DFT results

Calculations on monoclinic Ta2WO5I6 (C2, No. 5) (treated as non-magnetic) with r2SCAN+D4 yield a formation energy of -1.60 eV atom⁻¹. Calculations on tetragonal Li15Mn4O(PO4)3P4 (P-42m, No. 111) with HSE06 yield a formation energy of -1.88 eV atom⁻¹. Calculations on orthorhombic VFe2B4 (Immm, No. 71) with r2SCAN yield a formation energy of -0.48 eV atom⁻¹. Calculations on orthorhombic PdCu2Bi (Pmmn, No. 59) with r2SCAN+rVV10 yield a formation energy of 0.00 eV atom⁻¹. With r2SCAN, we obtain for tetragonal Y3Rh2Sb3 (I4/mmm, No. 139) a formation energy of -1.11 eV atom⁻¹. With r2SCAN, we obtain for BaSr2MnPHF4 (R3m) a formation energy of -2.85 eV atom⁻¹. Calculations on MnFe4N5 (I-4) with r2SCAN yield a formation energy of -0.20 eV atom⁻¹. Calculations on orthorhombic YNbO3 (Pnma, No. 62) with r2SCAN yield a formation energy of -3.31 eV atom⁻¹. With r2SCAN+rVV10, we obtain for orthorhombic SnIr2O7 (Cmc21, No. 36) a formation energy of -1.06 eV atom⁻¹. With r2SCAN, we obtain for Mn2Ni (Pnma) a formation energy of -0.15 eV atom⁻¹. With r2SCAN, we obtain for hexagonal ThGaSi (P-6m2, No. 187) a formation energy of -0.63 eV atom⁻¹. With r2SCAN, we obtain for monoclinic ZnGeSiO5 (Pc, No. 7) a formation energy of -2.17 eV atom⁻¹.